Calculations on YTa₃N₆ (Ia3̄, #206) (double counting: following, bands: r2scan, kelvin: 600) with r²SCAN+DMFT at 600 K, paramagnetic yield a DMFT persistent local moment of 0.06 Bohr magnetons and an instantaneous local moment from dynamical mean-field theory of 1.42 Bohr magnetons.